[RPBE//r²SCAN+rVV10] fluorinated wurtzite ZnO(0001), with 5.6 bridging F per nm², after adsorbing 5.5 HF per nm², 1.08 nm² cell (remark: a rebuilt layer, which a real surface needn't reach; the polar slab has an unscreened field): shift of the vacuum level from the unmodified surface (against the potential deep in the slab) = -0.98 eV
[ωB97M-V//r²SCAN+rVV10] hydroxylated m-HfO2(-111) with 2.3 terminal and 2.3 bridging OH groups per nm², reaction OH* + CF3COOH → O2CCF3* + H2O (surface group's replacement), 1.31 nm² surface cell (remark: not checked against measurements; a barrierless path may exist; a higher saddle may lie on the way; the saddle covers only a later part of the step; the saddle may be that of another motion): activation barrier (from the start of the path) = -0.01 eV, transition-state energy (relative to the separated reactants) = -1.90 eV, reverse barrier (from the adsorbed products) = 0.31 eV, overall barrier (largest rise from any state to a later one, desorption included) = 1.21 eV
[scalar-relativistic LDA] isolated V⁰–Ni⁰ atom pair, lowest state found, E(AB) − E(A) − E(B) (remark: not checked against measurements): interaction energy (0.5 Å apart) = 1093.2 eV, interaction energy (0.6 Å apart) = 555.4 eV, interaction energy (0.7 Å apart) = 301.3 eV, interaction energy (0.8 Å apart) = 172.7 eV, interaction energy (0.9 Å apart) = 100.8 eV, interaction energy (1 Å apart) = 57.91 eV
[ωB97M-V//ωB97X-D3(BJ)] the gas-phase dissociation Rh(OH)2⁻ → Rh(OH) + OH⁻ (remark: not checked against measurements): dissociation energy at 0 K = 3.46 eV
[B2GP-PLYP-D3(BJ)//ωB97X-D3(BJ)] gas-phase dissociative ionization e⁻ + InMeF → InMe⁺ + F + 2 e⁻ (remark: not checked against measurements): thermochemical threshold energy at 0 K = 10.92 eV
[ωB97M-V//ωB97X-D3(BJ)] gas-phase dissociation nBuNH2 → CH3CH2CH2CH2NH + H, parent molecule: butylamine (remark: not checked against measurements): bond dissociation energy at 0 K = 4.18 eV
[LAK on r²SCAN geometries] a-InGaZnO4 obtained at a quenching rate of 3 K ps⁻¹, Ga atom (neighbours O at 1.82, 1.84 and 1.88 Å; H at 1.63 Å; nearest metal In at 2.89 Å; 1.63 Å from the defect) at interstitial H (charge -1; as H on metal; nearest metals Ga at 1.6 Å, In at 2.1 Å, Zn at 2.6 Å, Zn at 3.2 Å and Zn at 3.3 Å) (remark: such values missed their lab check; a learned potential made the glass; usually not the lowest form at this charge; includes a lasting rearrangement of the glass): quadrupole coupling C_Q of ⁷¹Ga = 12.4 MHz, field-gradient asymmetry η = 0.81
[B3LYP-D4/C-PCM with no outer waters] [Mg(C6H5O7)(H2O)3]⁻ anion in water, octahedral, singlet, ligand bound by 1 alcohol OH and 2 carboxyl O, protonated at coordinated alcohol O; ligand, in any protonation state: citrate: highest harmonic wavenumber = 3840 cm-1
[r²SCAN-D4//ωB97X-D3(BJ)] electron-impact fragmentation of RuF2(CO)2 gas into the cation RuF(CO)2⁺ and the atomic anion F⁻ (remark: not checked against measurements; a ground state's spin is unsure): thermochemical threshold energy at 0 K = 9.46 eV
[RPBE//rev-vdW-DF2] AlCp adsorbed on Al/Co-terminated CoAl(110) (remark: the same calculation in rev-vdW-DF2 missed its lab check): formation energy (against AlCp(g)) = -2.31 eV, formation energy (against Al(s), CH4(g) and H2(g)) = 4.91 eV
[rev-vdW-DF2] C2H4* → CH2CH* + H* on Ru(0001) precovered with 9.8 CH/nm², surface cell area 1.02 nm²: C-H distance in the transition state (breaking bond) = 1.69 Å, magnitude of the transition state's imaginary frequency (rigid slab) = 757 cm-1, net Bader charge on the adsorbate in the transition state = -0.34 e, zero-point correction to the forward barrier = -0.14 eV
[scalar-relativistic r²SCAN] isolated Mn⁰–Mo⁰ atom pair, best candidate found for the electronic ground state: energy of the next electron configuration found above the lowest (1 Å apart) = 0.37 eV, energy of the next electron configuration found above the lowest (1.1 Å apart) = 0.26 eV, energy of the next electron configuration found above the lowest (1.2 Å apart) = 0.12 eV, energy of the next electron configuration found above the lowest (1.3 Å apart) = 0.04 eV, energy of the next electron configuration found above the lowest (1.4 Å apart) = 0.02 eV, energy of the next electron configuration found above the lowest (1.6 Å apart) = 0.01 eV
[DFT-r2SCAN] Sr-substituted m-phase Hf0.75Zr0.25O2 (P21/c) with a Sr cation fraction of 3.12% and a compensating O-vacancy fraction of 1.56%, stress-free, Hf23Zr8SrO63 SQS supercell, one configuration: mean static permittivity (at fixed strain) = 18.4, lowest principal static permittivity (at fixed strain) = 15.4, middle principal static permittivity (at fixed strain) = 19.3, highest principal static permittivity (at fixed strain) = 20.6
[DFT-r2SCAN] amorphous In-Ga-O with In:Ga = 1:1, O atom (bonded to 1 In and 2 Ga; 3.98 Å from the defect) at an O vacancy holding two H (charge 0; as two H on metals; the missing O was bonded to 2 In and 1 Ga; nearest metals Ga at 1.9 Å, In at 2.1 Å, In at 2.2 Å, Ga at 3.6 Å and In at 3.7 Å) (remark: not checked against measurements; a learned potential made the glass; with the core hole its sign may differ): initial-state O 1s binding-energy shift (relative to its element's mean in the defect-free film) = -0.11 eV, initial-state O 1s binding-energy shift (relative to the same atom without the defect) = -0.12 eV
[r²SCAN+rVV10] a-AlOF, reaction Al(C2H5)2* + F* + C2H6(g) → Al(C2H5)3* + HF(g) at a top Al atom (originally bonded to 4 F and 2 O), reconstructed surface, 1.39 nm² cell (remark: not checked against measurements; a state may be metastable; one site of one small amorphous model): reaction energy of the ligand's uptake = 4.58 eV
[r²SCAN+rVV10] a Si dangling bond (backed by two N and one O) near the interface of Si4O5N2 on Si(001), 1.9 Å into the amorphous Si4O5N2 from interface 1, total charge 0, reaction: Si• + HCl → Si-Cl + H (remark: one path at one site in one model; an end point may not be fully relaxed; not checked against measurements): forward barrier = 0.85 eV, reverse barrier = 0.52 eV, reaction energy (final less initial state) = 0.33 eV
[HSE06 on r²SCAN geometries] amorphous indium gallium zinc oxide with an atomic ratio of In:Ga:Zn = 1:1:2, Ga atom (bonded to 4 O at 1.82 to 1.91 Å) (the lower in coupling of 2 such), undefected host, quenched structure no. 1 (remark: such values missed their lab check; a learned potential made the glass): quadrupole coupling C_Q of ⁷¹Ga = -16.4 MHz
[ωB97M-V//ωB97X-D3(BJ)] gas-phase dissociative electron attachment e⁻ + PO(OMe)2 → P(OMe)2⁻ + O (remark: not checked against measurements): thermochemical threshold energy at 0 K = 4.74 eV
[r²SCAN+rVV10] polar orthorhombic (Pca21) ZrO2 with Y on 6.25% of the cation sites and Nb on 6.25% of the cation sites, stress-free, Zr28Y2Nb2O64 SQS supercell, one configuration (remark: not checked against measurements): Hill bulk modulus = 203 GPa, Hill shear modulus = 105 GPa
[r²SCAN with semicore states] amorphous indium gallium zinc oxide with an atomic ratio of In:Ga:Zn = 2:1:2, O atom (bonded to 4 In at 2.14 to 2.28 Å), undefected host, quenched structure no. 4 (remark: such values missed their lab check; a learned potential made the glass): quadrupole coupling C_Q of ¹⁷O = -1.95 MHz
[scalar-relativistic r²SCAN] isolated Sc⁰–Pb⁰ atom pair, best candidate found for the electronic ground state: energy of the next electron configuration found above the lowest (0.35 Å apart) = 0.85 eV, energy of the next electron configuration found above the lowest (0.4 Å apart) = 0.42 eV, energy of the next electron configuration found above the lowest (0.45 Å apart) = 0.04 eV, energy of the next electron configuration found above the lowest (0.5 Å apart) = 0.02 eV, energy of the next electron configuration found above the lowest (0.6 Å apart) = 0.58 eV, energy of the next electron configuration found above the lowest (0.7 Å apart) = 0.43 eV
[LAK on r²SCAN geometries] amorphous indium gallium zinc oxide with an atomic ratio of In:Ga:Zn = 2:2:1, H atom (of a hydroxyl; nearest O at 0.985 and 1.85 Å; its O has Zn at 1.99 Å (which has 4 O), In at 2.12 Å (6 O), In at 2.55 Å (6 O)) at interstitial H (charge +1; as a hydroxyl; nearest metals Zn at 2.5 Å, Zn at 2.7 Å, Ga at 2.8 Å, In at 2.8 Å and In at 2.9 Å) (remark: such values missed their lab check, which had only other elements; a learned potential made the glass): quadrupole coupling C_Q of ²H = 0.234 MHz, field-gradient asymmetry η = 0.04
[DD-r²SCAN] zircon-type hafnium orthosilicate, Si on the Hf site, lowest-energy structure taken separately for each charge (remark: the supercell may bias an open shell's anisotropy; not checked against measurements): slope of the formation energy with tensile biaxial strain in the (001) plane (charge -1, Fermi level at the valence band top) = -20 meV/%, slope of the formation energy with tensile strain under uniaxial stress along [100] (charge -1, Fermi level at the valence band top, minimum over orientations) = -36 meV/%, slope of the formation energy with tensile strain under uniaxial stress along [100] (charge -1, Fermi level at the valence band top, maximum over orientations) = 17 meV/%
[rev-vdW-DF2] NH2/H-terminated Si(100)-(2×1) (one of each per dimer, all NH2 on the same side of the dimer row), band of the bend of SiH bonded to three Si (2 modes per cell) at the reacting site before the step N-H* + SiMe3(NMe2) → N-SiMe3* + HNMe2, cell area 1.2 nm² (remark: not checked against measurements): infrared intensity (per cell, field normal to the surface) = 0.5 km/mol
[DFT-PBEsol] copper (Cu) (Fm-3m), nitrogen atoms inserted at random interstitial positions, concentration of 2.9 per 100 host sites: density of states at the Fermi level = 0.31 states/(eV atom)
[r²SCAN+rVV10] model SiOCH: methylated a-SiO2, 2.8 Si-CH3 nm⁻², 1.4 OH nm⁻², reaction O-H* + Ta(NtBu)(NMe2)3 → O-Ta(NtBu)(NMe2)2* + HNMe2 (Ta(NtBu)(NMe2)3 = (tert-butylimido)tris(dimethylamido)tantalum), 1.45 nm² supercell (remark: one patch of a glass that a learned potential made; the slab may have a lower form): length of the new Ta-O bond in the product = 1.94 Å
[r²SCAN+rVV10] a-TiO2 slab with 4.1 surface OH per nm², trichloro(cyclopentadienyl)hafnium adsorbed, 1.46 nm² supercell (remark: not checked against measurements; one patch of a glass that a learned potential made): molecular adsorption energy (negative if bound) = -1.82 eV
[PBEsol ΔSCF on HSE06 geometries] HfSiO4 film on the Si(001) substrate, O atom (bonded to 1 Si at 1.64 Å and 2 Hf at 2.09 to 2.31 Å; 1.0 Å into the amorphous HfSiO4 from the interface) in a stack (remark: atoms' shifts narrowly missed their lab check; one small model of the interface): core-level O 1s binding-energy shift (relative to the mean line inside the amorphous HfSiO4) = -0.14 eV, initial-state part of the O 1s shift (relative to the mean line inside the amorphous HfSiO4) = 0.46 eV, final-state (screening) part of the O 1s shift (relative to the mean line inside the amorphous HfSiO4) = -0.60 eV
[TASK on r²SCAN geometries] R3m-structured InGaZnO4 with 7.7×10²⁰ Sb atoms per cubic centimeter in place of 6.25% of its Zn atoms, periodically doped crystal, Ga and Zn segregated by layer, neutral dopants in a C_s configuration, cell held at the pristine r2SCAN size and shape, no spin-orbit interaction (remark: the same calculation in HSE06 missed its lab check): optical effective mass along c (undoped host with as many electrons in rigid bands) = 0.414 m_e, optical effective mass perpendicular to c (undoped host with as many electrons in rigid bands) = 0.396 m_e
[PBE0-D3(BJ)] gas-phase reaction Al(C2H5)3 → AlH(C2H5)2 + C2H4 (remark: the same calculation in ωB97M-V missed its lab check): reaction enthalpy at 298 K = 134.3 kJ/mol, reaction entropy at 298 K and 1 bar = 158 J/(mol K)
[HSE06 on r²SCAN geometries] amorphous In-Ga-Zn oxide (In:Ga:Zn = 4:1:1), O atom (bonded to 2 In and 1 Ga at 1.88 to 2.15 Å), defect-free, quenched sample 2 (remark: such values missed their lab check; a learned potential made the glass): quadrupole coupling C_Q of ¹⁷O = 5.13 MHz
[DFT-r2SCAN] ScAl7N8 (Cm), As on Al's site, an ordered alloy, on the 2a site with 4 N neighbours at a mean 1.91 Å: Bader charge of the As atom (defect charge +2) = 2.22 e, Bader charge of the As atom (defect charge 0) = 1.29 e, Bader charge of the As atom (defect charge -2) = 0.24 e, Bader charge of the As atom (defect charge -3) = -0.37 e, Bader charge of the As atom (defect charge -4) = -0.99 e